Task: estimate the PBEsol+DMFT result for tetragonal Mn₄Mg₄Si₃Ge in I4mm, No. 107 (remark: not the ground state).
Answer: calculated bandgap 0.00 eV